Crystal, Symmetry, Case, Functional, Remark, Result
LaZnSi, P4/nmm, -, optB88-vdW, -, mean atomic volume 23.1 Å^3/atom
CuAgIn2Se2Te2, P1, -, PBEsol+D3, doubtful: the gap is so narrow that the bands may be crossed or inverted, calculated electronic band gap 0.05 eV
Mn3BiI3, Pm, -, LDA, not the ground state, magnetic moment per atom 2.01 Bohr magnetons per atom
Ti3Mo2, I4/mmm, -, HSE06, -, calculated electronic band gap 0.00 eV
ZnAl4As4S, R3m, (0001) in-plane biaxial strain of +0.8%, PBEsol, -, E_strain 1.350 meV per atom; mean in-plane stress σ∥ (positive = tensile) 1.206 GPa
Ca4Cu3AuGa2, Cm, (001) in-plane biaxial strain of +2%, BEEF-vdW, -, mean atomic volume 23.0 Å^3/atom
MgScIrPt, P4mm, -, PET-MAD-S 1.6 (machine-learned potential), -, elastic stiffness constant C44 79.39 GPa; Poisson's ratio (Voigt–Reuss–Hill average) 0.309
FeNbF6, Fm-3m, (001) in-plane biaxial strain of -1%, PBEsol, -, lowest zone-center optical phonon frequency (negative if imaginary) -41.36 cm⁻¹
rhombohedral perovskite LaCuO3, -, +1.2% uniaxial deformation along [0001], mBEEF, -, density of electronic states g(E) within roughly 0.2 eV on either side of the Fermi level 0.260 states/eV per atom; E_strain 0.211 meV per atom; uniaxial tensile stress (negative in compression) 2.133 GPa
Ag2CdPbS4, I-42m, -, PET-MAD-S 1.6+D3(BJ) (machine-learned potential), -, elastic stiffness constant C44 16.20 GPa; Poisson's ratio (Voigt–Reuss–Hill average) 0.407; longitudinal sound velocity vl (polycrystalline) 3.556 km s⁻¹; isotropic aggregate VS 1.405 km s⁻¹; Debye characteristic temperature from elastic data 162.2 K
Nb2V3Al, R-3m, -, PET-OMAD-S (machine-learned potential), -, heat of formation -0.11 eV atom⁻¹
magnesium hafnate, C2/m, -, PBEsol, -, εs 16.5
Sc7GaN8, I4/mmm, at the lattice parameters of Sc7InN8, r²SCAN, -, calculated electronic band gap 0.60 eV
Au2SnBr6, R-3, under 4 GPa pressure, optB88-vdW, without LO-TO splitting, highest phonon wavenumber at q = 0 (without LO–TO splitting) 196 cm⁻¹
In2Al2N3As, Pmm2, -, r2SCAN+rVV10+SOC, -, mean atomic volume 15.2 Å^3/atom
InAlTe2, C2/m, -, vdW-DF3-opt1, doubtful: it includes the strain energy of another functional's geometry, heat of formation -0.26 eV atom⁻¹